RPBE on r2SCAN geometries run on cubic W (space group No. 223), Zn diffusion via vacancies, replacing tungsten, with a tungsten-site vacancy as its partner (remark: the same calculation in r2SCAN missed its lab check on differences between solutes) finished: diffusion activation energy at the equilibrium vacancy concentration = 6.10 eV, Q at fixed vacancy concentration = 2.64 eV
DFT-r2SCAN run on RhSi (space group Pnma), Nb migration by the vacancy mechanism, on Rh's site, paired with a vacancy of Rh, axes b < a < c, rich limits set by the pure elements or spontaneous vacancies, ignoring other compounds (remark: this method missed its lab check; may not be converged with the cell's size; an upper bound; diffusion in real samples may be far faster) finished: diffusion activation energy at the equilibrium vacancy concentration under Rh-rich conditions = 5.47 eV, diffusion activation energy at the equilibrium vacancy concentration under Si-rich conditions = 3.78 eV
PBEsol on r2SCAN geometries run on NbAl3 (space group I4/mmm), Cd migration by the vacancy mechanism, on Al's site, paired with a vacancy of Al, rich limits set by the pure elements or spontaneous vacancies, ignoring other compounds (remark: the same calculation in r2SCAN missed its lab check; diffusion in real samples may be far faster) finished: diffusion activation energy at the equilibrium vacancy concentration under Nb-rich conditions = 2.75 eV, diffusion activation energy at the equilibrium vacancy concentration under Al-rich conditions = 3.31 eV
optB86b-vdW on r2SCAN geometries run on cubic RuSi (space group No. 221), Sc diffusion via vacancies, at a Ru lattice site with a paired Ru vacancy, rich limits bounded by the pure elements or by spontaneously forming vacancies, no competing compounds included (remark: the same calculation in r2SCAN missed its lab check; may not be converged with the cell's size; an upper bound; diffusion in real samples may be far faster) finished: diffusion activation energy at the equilibrium vacancy concentration under Ru-rich conditions = 4.40 eV, diffusion activation energy at the equilibrium vacancy concentration under Si-rich conditions = 3.80 eV
RPBE on r2SCAN geometries run on cubic RhAl (space group No. 221), K diffusion via vacancies, at an Al lattice site with a paired Al vacancy, rich limits bounded by the pure elements or by spontaneously forming vacancies, no competing compounds included (remark: the same calculation in r2SCAN missed its lab check; an upper bound; diffusion in real samples may be far faster) finished: diffusion activation energy at the equilibrium vacancy concentration under Rh-rich conditions = 1.79 eV, diffusion activation energy at the equilibrium vacancy concentration under Al-rich conditions = 3.38 eV
PBEsol on r2SCAN geometries run on HfN (space group Fm-3m), K migration by the vacancy mechanism, on Hf's site, paired with a vacancy of Hf, rich limits set by the pure elements or spontaneous vacancies, ignoring other compounds (remark: the same calculation in r2SCAN missed its lab check; diffusion in real samples may be far faster) finished: diffusion activation energy at the equilibrium vacancy concentration under Hf-rich conditions = 6.40 eV, diffusion activation energy at the equilibrium vacancy concentration under N-rich conditions = 4.50 eV
PBEsol on r2SCAN geometries run on hexagonal Ti2AlC (space group No. 194), Ca diffusion via vacancies, replacing aluminum, with an aluminum-site vacancy as its partner (remark: the same calculation in r2SCAN missed its lab check; a structure wasn't relaxed in its final electronic state; diffusion in real samples may be far faster) finished: E_a for diffusion, equilibrium c_v, vs. bulk Al = 3.82 eV
DFT-r2SCAN run on cubic RuTi (space group No. 221), Mn diffusion via vacancies, at a Ru lattice site with a paired Ru vacancy, rich limits bounded by the pure elements or by spontaneously forming vacancies, no competing compounds included (remark: this method missed its lab check; an upper bound; diffusion in real samples may be far faster) finished: diffusion activation energy at the equilibrium vacancy concentration under Ru-rich conditions = 7.15 eV, diffusion activation energy at the equilibrium vacancy concentration under Ti-rich conditions = 5.45 eV
DFT-r2SCAN run on TiSi2 (space group Cmcm), Al migration by the vacancy mechanism, on Si's site, paired with a vacancy of Si, axes a < c < b, rich limits set by the pure elements or spontaneous vacancies, ignoring other compounds (remark: this method missed its lab check; diffusion in real samples may be far faster) finished: diffusion activation energy at the equilibrium vacancy concentration under Ti-rich conditions = 0.92 eV, diffusion activation energy at the equilibrium vacancy concentration under Si-rich conditions = 1.63 eV
RPBE on r2SCAN geometries run on trigonal Ta2C (space group No. 164), Ge diffusion via vacancies, at a Ta lattice site with a paired Ta vacancy, rich limits bounded by the pure elements or by spontaneously forming vacancies, no competing compounds included (remark: the same calculation in r2SCAN missed its lab check; diffusion in real samples may be far faster) finished: diffusion activation energy at the equilibrium vacancy concentration under Ta-rich conditions = 7.94 eV, diffusion activation energy at the equilibrium vacancy concentration under C-rich conditions = 6.94 eV
RPBE on r2SCAN geometries run on cubic NiAl (space group No. 221), Ca diffusion via vacancies, at an Al lattice site with a paired Al vacancy, rich limits bounded by the pure elements or by spontaneously forming vacancies, no competing compounds included (remark: the same calculation in r2SCAN missed its lab check; diffusion in real samples may be far faster) finished: diffusion activation energy at the equilibrium vacancy concentration under Ni-rich conditions = 2.23 eV, diffusion activation energy at the equilibrium vacancy concentration under Al-rich conditions = 3.27 eV
PBEsol on r2SCAN geometries run on hexagonal Ti2AlN (space group No. 194), Os diffusion via vacancies, replacing aluminum, with an aluminum-site vacancy as its partner (remark: the same calculation in r2SCAN missed its lab check; diffusion in real samples may be far faster) finished: E_a for diffusion, equilibrium c_v, vs. bulk Al = 4.17 eV